{"compound": "InN", "system": "(110) film, t ≈ 11 Å, outermost In atoms replaced with Ga", "method": "LAK", "ionization potential (IP) [eV]": 5.78}
{"compound": "K2Pb2Si2O7", "space_group": "P-3", "system": "(10-10) slab, 9.9 Å slab", "method": "PBE", "ionization potential (IP) [eV]": 4.55}
{"compound": "ordered SnSe0.5Te0.5", "space_group": "R-3m", "system": "(11-20) slab, 8.7 Å slab", "method": "HSE06@PBE", "ionization potential (IP) [eV]": 4.64}
{"compound": "ordered Zr0.5Ti0.5O2", "space_group": "I-4m2", "system": "(100) slab, 3.9 Å slab", "method": "LDA", "ionization potential (IP) [eV]": 7.60}
{"compound": "rutile SnO2", "space_group": "P4_2/mnm", "system": "(001) slab, 9.6 Å slab", "experiment": "SnO2 (P42/mnm): ionisation energy 8.6 eV", "method": "PW91", "ionization potential (IP) [eV]": 6.63}
{"compound": "HgMgTe2", "space_group": "R3m", "system": "(11-20) surface, 9.2 Å film", "method": "PBEsol", "ionization potential (IP) [eV]": 5.38}
{"compound": "theta-Al2O3", "space_group": "C2/m", "system": "(110) slab, 5.7 Å slab", "method": "PBEsol", "ionization potential (IP) [eV]": 7.30}
{"compound": "MoSeTe", "system": "neutral Te antisite on the Se site (TeSe) (site 1 of 2) in a sheet, 36-atom supercell", "method": "PBEsol", "remark": "doubtful", "ionization potential (IP) [eV]": 4.84}
{"compound": "Al3P2As", "space_group": "P3m1", "system": "(11-20) slab, 5.9 Å slab", "method": "PBEsol", "ionization potential (IP) [eV]": 5.50}
{"compound": "AgCl", "space_group": "P6_3mc", "system": "(10-10) slab, 10.9 Å slab", "experiment": "AgCl (Fm-3m): ionisation energy 7.55 eV (UPS)", "method": "PBE", "ionization potential (IP) [eV]": 6.39}
{"compound": "ordered SnS1.5Se0.5", "space_group": "Pmn2_1", "system": "sheet, 2-layer slab", "method": "r²SCAN+D3(BJ)", "remark": "doubtful", "ionization potential (IP) [eV]": 6.45}
{"compound": "3R-MoSSe", "space_group": "R3m", "system": "sheet, 2 layers", "method": "HSE03", "remark": "doubtful", "ionization potential (IP) [eV]": 4.79}